DFT results

Formula; Symmetry; Case; Functional; Remark; Result
perovskite SrTiO3 with 2 Ca for Sr in 8 formula units; -; one quasi-random cell, stress-free, space group Pmm2, pseudocubic axes a ≤ b ≤ c; DFT (LDA); "not checked against measurements; the perovskite cell's tilts and polarity may come from its cation order; the cell is polar, so this may be a frozen ferroelectric's response; omits the quantum motion that keeps real SrTiO3 non-polar; includes local shifts around the defects"; ionic polarization calculated from formal charges 13.2 μC/cm²
vacancy-compensated Y-doped Pca2₁ ZrO₂, Y on 6.25% of cation sites and vacancies on 1.56% of O sites; -; biaxially strained (0%) (001) film, one Zr₃₀Y₂O₆₃ special quasi-random supercell, monodomain state, direction 1 the long axis and direction 3 the polar axis, with P measured from fluorite; r2SCAN+rVV10; not checked against measurements; piezoelectric strain coefficient d33,f of a clamped thin film, normal to the film plane -4.10 pm/V
gas-phase abstraction Ru(PhEt)(chd) + OH → Ru(cyclo[CH2CHCHCHCHCH])(PhEt) + H2O; -; PhEt: ethylbenzene, chd: 1,3-cyclohexadiene; r2SCAN-D4//ωB97X-D3(BJ); "the same calculation in ωB97M-V missed its lab check on activation energies; part of the path wasn't followed, so the barrier may be higher"; enthalpy barrier at 298 K with respect to the free reactants on the doublet potential energy surface -93.8 kJ mol⁻¹
gaseous AlCl2(OEt); -; name: dichloro(ethoxo)aluminium; CCSD(T)//ωB97X-D3(BJ); not checked against measurements; "IP_vert 11.04 eV; adiabatic ionization potential 10.23 eV; adiabatic electron affinity EA_ad 0.91 eV; anion VDE 2.33 eV"
Si(100)-(2×1):H with one H on each dimer atom; -; etch step F2(g) → F (on a further Si) + F (on its neighbour Si), with the surface's Si-Si and Si-Si parted (the first reaction of F2 near the Si-Si back bond of (*Si)2(*SiH)SiH), A = 1.18 nm² per surface cell; HSE06-D3(BJ)//r2SCAN+rVV10; not checked against measurements; energy of reaction, separated reactants to product -5.71 eV
polar orthorhombic (Pca21) HfO2 with In on 12.5% of the cation sites and compensating vacancies on 3.12% of the O sites; -; stress-free, one quasi-random Hf28In4O62 cell, lowest unconstrained path found for polarization reversal in 32 formula units; r2SCAN+rVV10; the saddle is unconfirmed; "volume per cation at the transition state 33.28 Å3; calculated Eg (at the transition state) 4.39 eV"
a-In–Ga–Zn–O with cation ratio In:Ga:Zn = 4:1:1; -; Zn atom (bonded to 4 O at 1.97 to 2.02 Å), pristine structure from quench run 1; r2SCAN with semicore states; "such values missed their lab check; a learned potential made the glass"; ⁶⁷Zn C_Q -11.9 MHz
surface reaction CH₃CH(CH₃)NCHCH₃_ads → CH₃CH(CH₃)NCCH₃_ads + H_ads on NiSi(111), Ni/Si termination; -; -; optB88-vdW//rev-vdW-DF2; not checked against measurements; reaction energy E_rxn, non-interacting separate adsorbates -0.13 eV
3-atom nickel cluster on an unsupported MoS₂ monolayer with one out of 16 upper-layer S atoms missing; -; no reaction with the surface; r2SCAN+rVV10; this method missed its lab check; energy of the heaped or upright form less the flat-lying form 1.34 eV
H at the Mo(110)/TaN(0001) coincidence interface with Ta-terminated WC-type TaN; -; areal solute density 1/1.05 nm⁻², commensurate 15:14 surface cells, θ = 0.4°, ε(TaN) = 1.4%, -0.7%; RPBE; "the same calculation in r2SCAN missed its lab check; an idealized interface, with no sites tried inside the TaN"; Rice-Wang strengthening energy per solute atom (positive = strengthening, negative = embrittling), solute remaining on the Mo surface -0.57 eV
isolated neutral I–Ta diatomic system; -; for the lowest-energy unrestricted determinant found; scalar-relativistic Hartree-Fock; unlike r2SCAN's; "difference between the numbers of majority- and minority-spin electrons at 0.45 Å 2; difference between the numbers of majority- and minority-spin electrons at 1.3 Å 4; difference between the numbers of majority- and minority-spin electrons at 1.4 Å 4; difference between the numbers of majority- and minority-spin electrons at 1.5 Å 4; difference between the numbers of majority- and minority-spin electrons at 1.6 Å 4; difference between the numbers of majority- and minority-spin electrons at 1.8 Å 4"
OsAl; Pm3̄m; Cl bound to the Al vacancy; PBEsol on rescaled r2SCAN geometries; "not checked against measurements; the lone vacancy reconstructs, with one Os atom moved from its own site to a site of Al"; "log10 of the vacancy concentration per host atom required to trap 50% of the Cl at 100 °C -61.6; log10 of the vacancy concentration per host atom required to trap 50% of the Cl at 400 °C -34.4; log10 of the vacancy concentration per host atom required to trap 50% of the Cl at 800 °C -21.9"
gaseous AlMe3(SMe2); -; name: (dimethyl sulfide)trimethylaluminium; ωB97M-V//ωB97X-D3(BJ); -; cation relaxation energy (E_relaxed − E_neutral geometry) -0.99 eV
amorphous Zr2Al2O7; -; reaction Zr-O + H2O → Zr-OH + H-O of one molecule with one Zr-O bond, mean over 3 typical bonds; PBE0-D3(BJ) on r2SCAN+rVV10 geometries; "the same calculation in r2SCAN+rVV10 missed its lab check on reaction energies; a learned potential made the glass; the search is unsure in glasses with a metal; many such bonds gave no path; at some sites the attacked bond doesn't fully break"; E(product) − E(empty glass) − E(free molecule) 1.40 eV
Σ5 (210)[001] symmetric tilt grain boundary in fcc Cu; -; pulled along its normal at 0 K with the lateral lattice held, 30-site bicrystal 3.6 Å across at its narrowest with boundaries 12 Å apart; RPBE; not checked against measurements; change in the ideal tensile strength from the perfect crystal's (that being pulled the same way in its smallest cell) -13.9 %
reaction CpH* → (Cp)* + H* on Si-terminated hexagonal MoSi2(10-11); -; -; harmonic transition-state theory on optB88-vdW//rev-vdW-DF2; the same calculation in rev-vdW-DF2 missed its lab check on barriers; "base-10 logarithm of the forward reaction rate constant in s⁻¹ at 200 °C 4.3; base-10 logarithm of the forward reaction rate constant in s⁻¹ at 300 °C 5.8; base-10 logarithm of the forward reaction rate constant in s⁻¹ at 400 °C 6.9; log10 of the reverse reaction rate per site in s⁻¹ at unit coverages and 300 °C 6.5; base-10 logarithm of the reactive sticking coefficient at 300 °C -1.0"